Calculated properties

We ran PBEsol on r²SCAN geometries on V on Ir's site in IrSi in Pnma (remark: not checked against measurements) and found that its solution energy (against bulk V and bulk Ir) is 0.74 eV.
When Zr_Pt in PtAl₂ (platinum dialuminide) in Fm3̄m is calculated with r²SCAN (remark: not checked against measurements), the solution energy (against bulk Zr and bulk Pt) is 4.54 eV.
We ran r²SCAN+rVV10 on rescaled r²SCAN geometries on interstitial He in Ti2N in P42/mnm (most stable site, He taken from He gas) (remark: not checked against measurements) and found that its solution energy (without zero-point energy) is 3.10 eV and its solution energy (with zero-point energy from r2SCAN) is 3.18 eV.
When Y_Si in MoSi₂ (molybdenum disilicide) in I4/mmm (rich limits set by the pure elements or spontaneous vacancies, ignoring other compounds) is calculated with PBEsol on r²SCAN geometries (remark: not checked against measurements; may not be converged with the cell's size), the solution energy (Mo-rich, Y from bulk Y) is 2.29 eV and the solution energy (Si-rich, Y from bulk Y) is 3.19 eV.